First-principles data

TiZnAl<sub>2</sub> (P4/mmm) | r²SCAN | ε″ (interband, 0.5 eV): 13 | ε″ (interband, 0.75 eV): 11 | ε″ (interband, 1 eV): 12 | ε″ (interband, 1.25 eV): 15 | ε″ (interband, 1.5 eV): 18 | ε″ (interband, 2 eV): 23